* L12 Pd3Ag (111) surface, thickness t = 4.5 Å: rMS-RPBEl (remark: doubtful: it includes the strain energy of another functional's geometry) surface energy 1.25 J/m2
* tetragonal BaSr3Pd (100) surface in I4mm, thickness t = 6.0 Å: GGA-PBEsol surface energy 0.40 J/m2
* tetragonal CaZn2Al2 (100) surface in I4/mmm, thickness t = 8.2 Å: GGA-PBEsol surface energy 1.18 J/m2
* tetragonal HfPd5Cu2 (100) surface in I4/mmm, thickness t = 10.0 Å: N12 (remark: doubtful: it includes the strain energy of another functional's geometry) surface energy 1.80 J/m2
* L12 YPd3 (111) surface in Pm-3m, thickness t = 4.7 Å: LDA (remark: doubtful: it includes the strain energy of another functional's geometry) surface energy 1.69 J/m2
* ScGaAl2O6 in P-3m1, (10-10) surface, 5.4 Å film: vdW-DF2 (remark: doubtful: it includes the strain energy of another functional's geometry) surface energy 1.10 J/m2
* tetragonal Rh5Al (110) surface in P4/mmm, thickness t = 7.7 Å: GGA-PBEsol surface energy 2.55 J/m2
* PbSnSTe in P21/m, (010) surface, 4.3 Å film: LAK (remark: doubtful: it includes the strain energy of another functional's geometry) surface energy 0.09 J/m2
* orthorhombic In2PAs (100) surface in Pmn2_1, thickness t = 10.6 Å: GGA-PBEsol surface energy 0.64 J/m2
* orthorhombic PbFe2SnO6 (110) surface in Pmn2_1, thickness t = 8.9 Å: HSE (remark: not the ground state; doubtful: it includes the strain energy of another functional's geometry) surface energy 0.87 J/m2
* tetragonal Ru3GeSi2 (110) surface in P4/mmm, thickness t = 8.3 Å: HSE (remark: doubtful: it includes the strain energy of another functional's geometry) surface energy 1.74 J/m2
* ScMn4P2 in P42/mnm, (100) surface, 13.5 Å film: LDA (remark: doubtful: it includes the strain energy of another functional's geometry) surface energy 2.94 J/m2